Calculated properties

FrOH·H2O [Amm2] by DFT (r2SCAN) => computed least direct gap 4.43 eV, computed band gap with spin-orbit coupling 4.43 eV, computed least direct gap with spin-orbit coupling 4.43 eV
Ti2Ta2Pt [I4/mmm] by DFT (r2SCAN) => energy of formation -0.5 eV per atom
GeSi64 [P-43m] by DFT (r2SCAN) => field gradient Vzz (Ge) 0.00 ×10²¹ V/m²
AgSn2SbSe4 [P2/m] by r2SCAN+rVV10 => width of hyperbolic range 0.00 eV, mean interband ε2 from 800 to 2500 nm 40
Tb4IrIn [F-43m] by DFT (r2SCAN) => states at the Fermi level 0.61 per eV per atom
BaSrZn2 [P4/mmm] by DFT (r2SCAN) => energy of formation -0.2 eV per atom
LaIrGa2 [P21/m] by DFT (r2SCAN) => elastic constant (C44) 38.9 GPa, elastic constant (C55) 15.2 GPa, elastic constant (C66) 68.5 GPa, elastic constant (C15) -2.2 GPa, elastic constant (C25) 9.1 GPa, elastic constant (C35) -0.7 GPa
Mo2Fe3B2 [Cmmm] by DFT (r2SCAN) => states at the Fermi level 0.43 per eV per atom